Computed values

When orthorhombic Ac3 Br1 O4 (space group Cmcm) is calculated with r2SCAN, the electron density of states mass is 0.37 m_e, the effective density of conduction states at 300 K is 5.7e+18 per cm³, the distance to the next conduction band is 0.94 eV, the hole mass is 3.1 m_e, the hole density of states mass is 3.9 m_e and the effective density of valence states at 300 K is 1.9e+20 per cm³. We ran r2SCAN on monoclinic Bi1 Na1 O8 Se2 (space group C2/m) and found that its hole mass (along b) is 1.3 m_e and its hole mass (along a) is 5.3 m_e. When cubic Ba2 C3 Cs2 O9 (space group I2₁3) is calculated with r2SCAN, the field gradient Vzz (Cs) is -2.71 ×10²¹ V/m², the field gradient's asymmetry (Cs) is 0.00, the quadrupole coupling size (Cs) is 0.224 MHz, the highest NQR line (Cs) is 0.048 MHz, the field gradient Vzz (Ba) is 9.66 ×10²¹ V/m² and the field gradient's asymmetry (Ba) is 0.00. We ran r2SCAN on hexagonal Ca1 Zn5 (space group P6/mmm) and found that its states at the Fermi level is 0.31 per eV per atom.